crystal & space group & method & remark & mixing enthalpy with respect to I4/mmm Au$_3$Ag and I4/mmm Au$_3$Li [meV atom⁻¹] \\
\hline
Au$_6$LiAg & Cmmm & optB88-vdW & doubtful: it includes the strain energy of another functional's geometry & 5.773 \\